First-principles data

Pb(C₂H₇O₇P₂)(H₂O)₄⁺ (aq), pentagonal pyramidal, singlet, ligand bound by 2 phosphoryl O, protonated at alcohol O and phosphoryl O ×3; ligand, in any protonation state: 1-hydroxyethane-1,1-diphosphonate
functional: B3LYP-D4/C-PCM with 12 explicit outer waters
Pb–O(ligand phosphoryl) bond distance (mean): 2.557 angstrom
average lead–water bond length: 2.692 angstrom
number of hydrogen bonds donated to outer-sphere water molecules: 10
number of hydrogen bonds accepted from outer-sphere water molecules: 9